Simulation summary

At the DD-PBE0 on HSE06 geometries level, a Sc substitutional on Hf neighboring an interstitial Cu atom in monoclinic HfO2 (P21/c) (charge -1, spin 1/2, about C1 symmetry, nucleus: Hf with 7 O at 2.03 to 2.28 Å, 4.35 Å from the atom with the most spin) (remark: hardly checked against measurements for such a metal; this charge is never the stable one; the orbital term is left out, and may be large; the isotropic part lacks core polarization) shows a Hf-177 isotropic HFCC of 42.7 MHz and an axial part (A∥ − A_iso)/2 of the ¹⁷⁷Hf hyperfine tensor of 1.21 MHz.
According to PBEsol on HSE06 geometries, Si on Hf's site next to a vacancy of O in HfZrO4 (Pc) (polar orthorhombic phase, Hf and Zr in alternate (001) planes, charge +1, spin 1/2, on the O site with 2 Hf and 2 Zr at a mean 2.19 Å, about C1 symmetry, nucleus: Hf with 6 O at 2.02 to 2.28 Å, with the most spin) (remark: hardly checked against measurements for such a metal; this charge is never the stable one; the isotropic part lacks core polarization) has a Hf-177 isotropic HFCC of 130 MHz and an axial part (A∥ − A_iso)/2 of the ¹⁷⁷Hf hyperfine tensor of 10.8 MHz.